Simulation summary

Q: What does HISS give for a (010)-oriented La$_6$CO$_5$ surface (#12) (d$_{slab}$ = 16.4 Å)?
A: The calculated energy band gap is 0.00 eV.

Task: estimate the HISS result for a (010)-oriented InMnF$_3$ surface (#40) (d$_{slab}$ = 13.5 Å) (remark: not the ground state).
Answer: calculated energy band gap 3.78 eV